Simulation summary

Calculations on a Ni(111)/Hf-terminated orthorhombic perovskite-structured SrHfO3(010) stack with r2SCAN+rVV10 (remark: this method failed a lab check: a work of adhesion's change between two substrates) yield a work of separation of 1.57 J/m^2, a work of adhesion (lesser of the work of separation and twice the metal surface energy) of 1.57 J/m^2 and an equilibrium contact angle of 111 °.
With r2SCAN+rVV10, we obtain for Pm-3m ZrRu(110) grown on Fm-3m GeTe(100) (remark: this method failed a lab check: work of separation) a work of separation of 2.54 J/m^2.